First-principles data

r²SCAN + T-matrix gives Hf on C's site in 3C-SiC in F-43m (neutral, Hf relaxed off the site, like an interstitial beside a vacancy) (remark: not checked against measurements) a lowest resonance frequency in phonon scattering from the phase shifts, including broad resonances of 3.0 THz.

r²SCAN + T-matrix predicts that substitutional Al in carbon (C) in Fd-3m, cubic (charge state -1) (remark: not checked against measurements) has a lowest resonance frequency in phonon scattering from the phase shifts, including broad resonances of 12 THz.

r²SCAN + T-matrix gives a Sn-on-Se substitution in zinc(II) selenide (ZnSe) (charge state 0, 2 unpaired spins) (remark: not checked against measurements; leaves out scattering by the defect's spin or reorientation; rough, as its electronic state depends on the k-points; rough, as a distortion around the defect is nearly unstable) a lowest resonance frequency in phonon scattering from the phase shifts, including broad resonances of 0.60 THz.

HSE06 (partly with r²SCAN force constants) + T-matrix gives a H-on-O substitution in α-aluminium oxide in R-3c, rhombohedral (relaxed off-site H, interstitial–vacancy-like configuration, defect charge -1) (remark: not checked against measurements; the defect's scattering is probably a little low; a charged defect's resonance can depend on the cell's size) a lowest resonance frequency in phonon scattering from the phase shifts, including broad resonances of 3.8 THz.

PBEsol (partly with r²SCAN force constants) + T-matrix gives interstitial B in zinc-blende GeSi in F-43m (ordered model, charge +1) (remark: not checked against measurements; from a small supercell, whose images affect the defect strongly; the real, disordered material conducts heat much less well) a lowest resonance frequency in phonon scattering from the phase shifts, including broad resonances of 4.4 THz.

PBEsol (partly with r²SCAN force constants) + T-matrix gives Mg on B's site in BN in F-43m (charge +1, 2 unpaired electrons) (remark: not checked against measurements; the defect's scattering is probably a little low; a charged defect's resonance can depend on the cell's size; leaves out scattering by the defect's spin or reorientation; rough, as its spin state depends on the k-points) a lowest resonance frequency in phonon scattering from the phase shifts, including broad resonances of 8.6 THz.

HSE06 (partly with r²SCAN force constants) + T-matrix gives a H-on-O substitution in wurtzite beryllia in P6_3mc, hexagonal (charge state +1) (remark: not checked against measurements; the defect's scattering is probably a little low; a charged defect's resonance can depend on the cell's size) a lowest resonance frequency in phonon scattering from the phase shifts, including broad resonances of 6.2 THz.

r²SCAN + T-matrix predicts that an interstitial W atom in gallium(III) arsenide (GaAs) (electrically neutral) (remark: not checked against measurements) has a lowest resonance frequency in phonon scattering from the phase shifts, including broad resonances of 1.8 THz.

r²SCAN + T-matrix gives an Y-on-Al substitution in cubic aluminium phosphide (electrically neutral) (remark: not checked against measurements) a lowest resonance frequency in phonon scattering from the phase shifts, including broad resonances of 2.1 THz.

HSE06 (partly with r²SCAN force constants) + T-matrix predicts that interstitial Ti in cubic BAs in F-43m (charge +1, 3 unpaired electrons) (remark: not checked against measurements; leaves out scattering by the defect's spin or reorientation) has a lowest resonance frequency in phonon scattering from the phase shifts, including broad resonances of 7.7 THz.

PBEsol (partly with r²SCAN force constants) + T-matrix gives a Mg-on-B substitution in c-boron monophosphide (charge state -1) (remark: not checked against measurements) a lowest resonance frequency in phonon scattering from the phase shifts, including broad resonances of 3.8 THz.

HSE06 (partly with r²SCAN force constants) + T-matrix gives an interstitial Li atom in indium(III) arsenide (InAs) (charge state +1) (remark: not checked against measurements; the defect's scattering is probably a little low; a charged defect's resonance can depend on the cell's size) a lowest resonance frequency in phonon scattering from the phase shifts, including broad resonances of 2.4 THz.